Computed values

crystal & symmetry & system & functional & remark & formation energy [eV] \\
\hline
LuCu$_{2}$O$_{4}$ & I4$_{1}$/a & neutral F interstitial defect, 28-atom cell, from the pure elements & GGA-PBEsol & doubtful & 0.3 \\
Hf$_{3}$ZrSb$_{2}$As$_{2}$ & P3m1 & neutral As interstitial, 32-atom cell, from the pure elements & r2SCAN+D3(BJ)-ATM+SOC & doubtful: it includes the strain energy of another functional's geometry & 3.0 \\
Hf$_{2}$V$_{3}$Rh & R$\bar{3}$m & neutral Hf on the vanadium site, 24-atom cell, from the pure elements & r2SCAN+SOC & doubtful: it includes the strain energy of another functional's geometry & 0.8 \\
Ge4STe3 & Cm & neutral Te vacancy (site 1 of 4), 32-atom cell, from the pure elements & optB86b-vdW & doubtful: it includes the strain energy of another functional's geometry & 2.3 \\
Zr3Nb5C4N4 & P1 & neutral C-on-N antisite (site 2 of 4), 32-atom cell, from the pure elements & GGA-PBEsol & - & 1.9 \\
Hf$_{5}$ZnSb$_{3}$ & P6$_{3}$/mcm & neutral Zn vacancy, 36-atom cell, from the pure elements & PET-MAD-S 1.6 (machine-learned potential) & - & 1.1 \\
Rb$_{2}$Ni$_{3}$S$_{4}$ & Fmmm & neutral S vacancy, 36-atom cell, from the pure elements & r2SCAN meta-GGA & - & 2.5 \\
La$_{2}$OS$_{2}$ & Ibam & neutral S vacancy, 30-atom cell, from the pure elements & HSE06 hybrid DFT & doubtful: it includes the strain energy of another functional's geometry & 4.1 \\
HgZn$_{5}$Se$_{3}$Te$_{3}$ & P3m1 & neutral Te interstitial, 36-atom cell, from the pure elements & r2SCAN+SOC & doubtful: it includes the strain energy of another functional's geometry & 2.2 \\
Ti$_{5}$Ge$_{3}$ & Fmmm & neutral Ge vacancy (9-fold site), 32-atom cell, Ti-rich & BEEF-vdW & doubtful: it includes the strain energy of another functional's geometry & 1.1 \\
La$_{2}$Au$_{4}$Ga$_{3}$Si & P$\bar{4}$m2 & neutral N interstitial defect, 30-atom cell, from the pure elements & HSE06 hybrid DFT & doubtful: it includes the strain energy of another functional's geometry & 0.2 \\
V$_{5}$O$_{12}$ & P1 & neutral O vacancy (site 8 of 12), 34-atom cell, O-rich & WC & doubtful: it includes the strain energy of another functional's geometry & 3.2 \\
HfZrO$_{2}$Se$_{2}$ & Pmm2 & neutral Hf on the Zr site, 24-atom cell, from the pure elements & GGA-PBEsol & doubtful & -0.1 \\
Sc$_{2}$FeAl$_{4}$Si$_{2}$ & I4/mmm & neutral Ar interstitial defect, 36-atom cell, from the pure elements & MACE-MPA-0 (machine-learned potential) & - & -0.3 \\
CoAl$_{3}$ & P6$_{3}$/mmc & neutral Al on the Co site, 32-atom cell, Al-rich & HSE06 hybrid DFT & doubtful: it includes the strain energy of another functional's geometry & 2.7 \\
HfZrRuRh & F-43m & neutral Hf-on-Zr antisite, 32-atom cell, from the pure elements & r2SCAN+SOC & doubtful: it includes the strain energy of another functional's geometry & -0.2 \\